Computed values

| Compound | Symmetry | System | Functional | Remark | Result |
|---|---|---|---|---|---|
| PbGeC₂ | No. 115 | ε = +2% along [110], all other strain components zero | HSE06@PBE | - | computed band gap 0.95 eV |
| MnRbPBr | No. 9 | - | DFT (PBEsol) | not the ground state | net moment 0.50 μB/atom |